According to PBE, Na₂FeO₄ in #63 (biaxially strained by -2.4% in the (001) plane, cell otherwise fixed) has a computed energy gap of 0.59 eV.

At the PBE level, TaVO₅ in #31 (ε_biax = -1.5% in the (100) plane) shows a computed energy gap of 1.69 eV.

According to PBEsol, a sheet of RuPd₄AlI₂ has a computed energy gap of 0.00 eV.

At the r2SCAN level, Li₈TiO₆ in #185 shows a computed energy gap of 4.63 eV.

According to PBE, Ge2SiN4 in Cc has a computed energy gap of 2.53 eV.

At the HSE06 level, ScSi₂NbO₈ in #119 (constrained to the LuSi₂NbO₈ lattice) shows a computed energy gap of 4.18 eV.

At the PBE0@PBE level, SnHfSiO₆ in #3 shows a computed energy gap of 5.89 eV.

At the r²SCAN+rVV10 level, PtMgO2 in R-3m shows a computed energy gap of 0.00 eV.

According to HSE06@PBE, LuTaO4 in P2/c (+1.5% uniaxial strain along [100]) has a computed energy gap of 6.28 eV.

According to TPSS, rocksalt NaI (ε_biax = +1% in the (111) plane) has a computed energy gap of 3.82 eV. In the lab, unstrained NaI (Fm-3m) shows a band gap of 5.9 eV (300 K, Tl-activated scintillator).

At the HSE03 level, Al2B3N3P2 in Cm shows a computed energy gap of 1.41 eV.

According to PBEsol, HfSnO₄ in #115 has a computed energy gap of 1.67 eV.

According to PBE, HfWO₅ in #107 (under 9 GPa pressure) has a computed energy gap of 1.74 eV.

According to WC, Cd₄HgS₅ in #44 (ε_biax = +3% in the (001) plane) has a computed energy gap of 0.50 eV.

At the HSE06 level, stannite Cu₂CdSiTe₄ (under 8 GPa pressure) shows a computed energy gap of 1.37 eV.

According to LDA (VWN), demicheleite-(Br) (BiSBr) in Pnma (-4.5% biaxial strain in the (100) plane, other dimensions held) has a computed energy gap of 1.59 eV. When unstrained BiSBr (SbSI type, Pnma) is measured, the band gap is 1.88 eV.